Simulation summary

[DFT-LDA] Ni (Fm-3m), +1.6% uniaxial strain along [001]: net magnetic moment μ = 0.6 μB per atom [experimental value: unstrained Ni (Fm-3m): saturation moment per atom = 0.606 μB (extrapolated to 0 K)]